Calculated properties

We ran r2SCAN+rVV10 on Zn₃Te₂Se (space group Cc) and found that its energy of formation is -0.62 eV/atom. We ran r2SCAN on Zr5Hg2In (space group I4/mmm) and found that its energy of formation is -0.27 eV/atom. When Co2P5O16 (space group P2/c) is calculated with HSE06, the energy of formation is -1.92 eV/atom. When SrBi2 (space group P21/m) is calculated with r2SCAN+rVV10, the energy of formation is -0.72 eV/atom. When FeCr₈Mo₇F₄₈ (space group R3̄) is calculated with r2SCAN+U, the energy of formation is -2.91 eV/atom. When SrY2O4 (space group Pnma) is calculated with r2SCAN, the energy of formation is -3.63 eV/atom. We ran r2SCAN on Sc₃RuSi₃ (space group Pnma) and found that its energy of formation is -0.92 eV/atom. When BaSi2O2N2 (space group Pbcn) is calculated with r2SCAN+rVV10, the energy of formation is -2.35 eV/atom. We ran r2SCAN on Be₂SnSiP₄ (space group I4̄) and found that its energy of formation is -0.35 eV/atom. We ran r2SCANh on Sr₂₄Sn₃SiO₃₂ (space group Pm3̄m) and found that its energy of formation is -2.80 eV/atom. We ran r2SCAN+rVV10 on Rh₇VSe₃₆Cl₂₄ (space group P1) and found that its energy of formation is -0.50 eV/atom. We ran HSE06 on BaSn₃O₄ (space group P6̄2c) and found that its energy of formation is -1.69 eV/atom.